Formula & Symmetry & Case & Theory & DOS within ~0.2 eV of E$_F$ [states/eV per atom] & avg. Fermi velocity v$_F$ [10⁵ m/s] \\
\hline
InSn & P4/mmm & +1% uniaxial strain along [100] & r²SCAN+SOC & 0.493 & 11.69 \\